Task: estimate the HSE06 (relaxed in HSE06) result for interstitial N2 in low-density a-InGaZnO4 (5.24 g/cm³) (relative to N2 gas with EF at the conduction band minimum, for a void-adjacent site whose q = 0 configuration is molecular N2 with neither N metal-bound) (remark: a learned potential made the glass; not checked against measurements; without dispersion; one site in one model).
Answer: charged-state formation energy (q = 0) 0.07 eV

Task: estimate the optB88-vdW//rev-vdW-DF2 result for CCHCHC(CH)CHC on Ru(0001) (remark: the same calculation in rev-vdW-DF2 missed its lab check).
Answer: ΔE_form (ref. CH4(g) and H2(g)) 6.45 eV

Task: estimate the optB88-vdW//rev-vdW-DF2 result for adsorbed CH3C(O)CHC(CH2)O on Rh(111) with preadsorbed Si at 15.9 atoms/nm² (in-plane cell area 1.57 nm²) (remark: the same calculation in rev-vdW-DF2 missed its lab check on clean surfaces).
Answer: formation energy referenced to gas-phase CH4, H2O and H2 4.18 eV

Task: estimate the RPBE//rev-vdW-DF2 result for CHCHC on Mo(110) (remark: the same calculation in rev-vdW-DF2 missed its lab check).
Answer: ΔE_form (ref. CH4(g) and H2(g)) 3.20 eV